Q: What does r²SCAN give for BaS₂O (space group Aea2, no. 41)?
A: The reciprocal of the direction-averaged inverse hole effective mass is 1.227 mₑ.

Task: estimate the PBEsol result for a neutral P vacancy (site 1 of 3) in Ga8P5Sb3 (space group R3) (32-atom cell, from the pure elements).
Answer: defect formation energy 1.30 eV

Q: What does LDA give for neutral Ti on the Ir site in Ti₃Ir₂CuGaAl₂ (space group Amm2, no. 38) (27-atom cell, from the pure elements) (remark: doubtful: it includes the strain energy of another functional's geometry)?
A: The defect formation energy is 2.39 eV.

Task: estimate the r²SCAN result for a neutral P vacancy (site 3 of 4) in In3Al3P4As2 (space group P3m1) (36-atom cell).
Answer: highest spin moment of any atom 0.100 μ_B

Q: What does HSE06 give for Gd2S3-type scandium oxide (space group Pnma, no. 62)?
A: The calculated band gap is 4.04 eV.
Experiment gives Sc2O3 (Ia-3) a band gap of 6.0 eV (approximate).

Q: What does HSE06 give for a substitutional Br impurity at the Te site (site 6 of 6) in HfMo₃Se₂Te₆ (space group P3m1, no. 156) (1 in 24)?
A: The DOS within ~0.4 eV of E_F is 0.145 states/eV per atom.

Task: estimate the PBEsol result for Pt substituting for Au in BaAuGe (space group P213) (25% Pt).
Answer: DOS within ~0.4 eV of E_F 0.475 states/eV per atom

Task: estimate the r2SCAN+SOC result for the Ta-W-Mo compound Ta₂WMo₂ (space group Fmm2, no. 42).
Answer: cell volume per atom 16.5 Å^3/atom

Task: estimate the MGGAC result for a substitutional Au impurity at the Ag site (site 3 of 3) in Ag-Al compound AgAl (space group P3m1, no. 156) (16.7% Au).
Answer: DOS within ~0.4 eV of E_F 0.305 states/eV per atom

Q: What does r²SCAN give for a substitutional Ag impurity at the W site in hexagonal tungsten mononitride (space group P-6m2, no. 187) (1 in 18)?
A: The a is 2.861 Å, the length of lattice vector c is 2.916 Å, the average bond length at the dopant site (6 nearest neighbors) is 2.360 Å and the lattice volume change on a per-atom basis is 1.495 %.

Q: What does LDA give for Cd2SnO4 (space group Pbam)?
A: The calculated width of the largest electronic gap close to E_F is 0.437 eV and the calculated gap between the highest occupied and lowest unoccupied levels is 0.437 eV.

Task: estimate the MACE-MPA-0 (machine-learned potential) result for SrRuAlO₆ (strontium ruthenium aluminum oxide) (space group P312, no. 149).
Answer: frequency of the lowest Γ-point optical mode (negative values denote imaginary frequencies) 96.91 cm-1

Task: estimate the LDA result for a neutral As interstitial in Sc₃CAs (space group Cmcm, no. 63) (30-atom cell).
Answer: DOS within ~0.4 eV of E_F 0.682 states/eV per atom

Q: What does vdW-DF2 give for the (101) surface plane of Sc-Pt-In compound Sc₃Pt₂In (space group P4/mmm, no. 123) (9.4 Å film)?
A: The DOS within ~0.2 eV of E_F is 0.774 states/eV per atom.

Task: estimate the LDA result for the Ca-Mg-Ag compound CaMg₄Ag₂ (space group P4₂/mnm, no. 136) (remark: doubtful: it includes the strain energy of another functional's geometry).
Answer: formation energy from the elements -0.21 eV/atom

Task: estimate the TM result for the (110) surface of MoRh2Zn (space group P4/mmm) (7.9 Å film) (remark: doubtful: it includes the strain energy of another functional's geometry).
Answer: surface energy per unit area 2.81 J/m²